First-principles data

According to HSE06 with spin–orbit coupling, electrons in Na2O2 (space group P-62m) has a thermopower S with 1e+18 carriers/cm³ at 300 K of -461 μV/K, a thermopower S with 1e+19 carriers/cm³ at 300 K of -267 μV/K, a thermopower S with 1e+20 carriers/cm³ at 300 K of -102 μV/K and a thermopower S with 1e+21 carriers/cm³ at 300 K of -27 μV/K.

At the r2SCAN with spin–orbit coupling level, negative charge carriers (e⁻) in ordered HgTe0.75S0.25 (space group P-4m2, No. 115) (remark: The undoped crystal's own electrons and holes change the coefficient by 10 μV/K or more up to 10¹⁸ per cm³ at 300 K, up to 10¹⁹ at 600 K and up to 10¹⁹ at 900 K, and the second set's often at heavier doping and lower temperature too. Those values hang on the gap, and on giving electrons and holes the same relaxation time. r2SCAN usually makes a gap too narrow. HSE06 gives these bands a gap of 0.02 eV) shows a thermopower S with 1e+18 carriers/cm³ at 300 K of -80 μV/K, a thermopower S with 1e+19 carriers/cm³ at 300 K of -87 μV/K and a thermopower S with 1e+20 carriers/cm³ at 300 K of -25 μV/K.

According to HSE06 with spin–orbit coupling, hole transport in olivine-type ScLiGeO4 has a thermopower S with 1e+18 carriers/cm³ at 300 K of 682 μV/K, a thermopower S with 1e+19 carriers/cm³ at 300 K of 484 μV/K, a thermopower S with 1e+20 carriers/cm³ at 300 K of 289 μV/K and a thermopower S with 1e+21 carriers/cm³ at 300 K of 120 μV/K.

According to HSE06 with spin–orbit coupling, hole transport in BiBa4AsO (space group I4mm, No. 107) has a thermopower S with 1e+18 carriers/cm³ at 300 K of 357 μV/K, a thermopower S with 1e+19 carriers/cm³ at 300 K of 175 μV/K, a thermopower S with 1e+20 carriers/cm³ at 300 K of 58 μV/K and a thermopower S with 1e+21 carriers/cm³ at 300 K of 15 μV/K.

According to r2SCAN with spin–orbit coupling, electrons in Ca2Ge (space group Pnma) (remark: The undoped crystal's own electrons and holes change the coefficient by 10 μV/K or more up to 10¹⁸ per cm³ at 600 K and up to 10¹⁹ at 900 K, and the second set's often at heavier doping and lower temperature too. Those values hang on the gap, and on giving electrons and holes the same relaxation time. r2SCAN usually makes a gap too narrow. HSE06 gives these bands a gap of 0.74 eV) has a thermopower S with 1e+18 carriers/cm³ at 300 K of -375 μV/K, a thermopower S with 1e+19 carriers/cm³ at 300 K of -188 μV/K, a thermopower S with 1e+20 carriers/cm³ at 300 K of -79 μV/K and a thermopower S with 1e+21 carriers/cm³ at 300 K of -38 μV/K.

According to r2SCAN with spin–orbit coupling, negative charge carriers (e⁻) in SnSrBa2O (space group Imma, No. 74) (remark: The undoped crystal's own electrons and holes change the coefficient by 10 μV/K or more up to 10¹⁹ per cm³ at 300 K, up to 10²⁰ at 600 K and up to 10²⁰ at 900 K, and the second set's often at heavier doping and lower temperature too. Those values, of which some even have their sign reversed, hang on the overlap, and on giving electrons and holes the same relaxation time. r2SCAN can close a real gap. HSE06 gives these bands no gap) has a thermopower S with 1e+18 carriers/cm³ at 300 K of -29 μV/K, a thermopower S with 1e+19 carriers/cm³ at 300 K of -88 μV/K, a thermopower S with 1e+20 carriers/cm³ at 300 K of -60 μV/K and a thermopower S with 1e+21 carriers/cm³ at 300 K of -36 μV/K.

According to r2SCAN with spin–orbit coupling, hole transport in CrB-type vanadium monoboride (remark: The undoped crystal's own electrons and holes change the coefficient by 10 μV/K or more up to 10²¹ per cm³ at 300 K, up to 10²¹ at 600 K and up to 10²¹ at 900 K, and the second set's often at heavier doping and lower temperature too. Those values, of which some even have their sign reversed, hang on the overlap, and on giving electrons and holes the same relaxation time. r2SCAN can close a real gap. HSE06 gives these bands no gap) has a thermopower S with 1e+18 carriers/cm³ at 300 K of -19 μV/K, a thermopower S with 1e+19 carriers/cm³ at 300 K of -19 μV/K, a thermopower S with 1e+20 carriers/cm³ at 300 K of -19 μV/K and a thermopower S with 1e+21 carriers/cm³ at 300 K of -21 μV/K.

According to HSE06 with spin–orbit coupling, negative charge carriers (e⁻) in PdSiSe3 (space group C2/m, No. 12) has a thermopower S with 1e+18 carriers/cm³ at 300 K of -461 μV/K, a thermopower S with 1e+19 carriers/cm³ at 300 K of -268 μV/K, a thermopower S with 1e+20 carriers/cm³ at 300 K of -108 μV/K and a thermopower S with 1e+21 carriers/cm³ at 300 K of -37 μV/K.

According to HSE06 with spin–orbit coupling, hole transport in BiCa4SbO (space group I4mm, No. 107) has a thermopower S with 1e+18 carriers/cm³ at 300 K of 356 μV/K, a thermopower S with 1e+19 carriers/cm³ at 300 K of 184 μV/K and a thermopower S with 1e+20 carriers/cm³ at 300 K of 74 μV/K.

According to r2SCAN with spin–orbit coupling, negative charge carriers (e⁻) in Mo2V2O11 (space group R-3m, No. 166) (remark: The undoped crystal's own electrons and holes change the coefficient by 10 μV/K or more up to 10¹⁹ per cm³ at 900 K, and the second set's often at heavier doping and lower temperature too. Those values hang on the gap, and on giving electrons and holes the same relaxation time. r2SCAN usually makes a gap too narrow. HSE06 gives these bands a gap of 1.74 eV) has a thermopower S with 1e+18 carriers/cm³ at 300 K of -527 μV/K, a thermopower S with 1e+19 carriers/cm³ at 300 K of -334 μV/K, a thermopower S with 1e+20 carriers/cm³ at 300 K of -164 μV/K and a thermopower S with 1e+21 carriers/cm³ at 300 K of -84 μV/K.

According to HSE06 with spin–orbit coupling, hole transport in ordered Hf0.5Zr0.5O2 (space group P-1, No. 2) has a thermopower S with 1e+18 carriers/cm³ at 300 K of 679 μV/K, a thermopower S with 1e+19 carriers/cm³ at 300 K of 481 μV/K, a thermopower S with 1e+20 carriers/cm³ at 300 K of 287 μV/K and a thermopower S with 1e+21 carriers/cm³ at 300 K of 103 μV/K.

According to HSE06 with spin–orbit coupling, hole transport in ScCuCaSeS2 (space group Cmcm, No. 63) has a thermopower S with 1e+18 carriers/cm³ at 300 K of 494 μV/K, a thermopower S with 1e+19 carriers/cm³ at 300 K of 301 μV/K, a thermopower S with 1e+20 carriers/cm³ at 300 K of 144 μV/K and a thermopower S with 1e+21 carriers/cm³ at 300 K of 55 μV/K.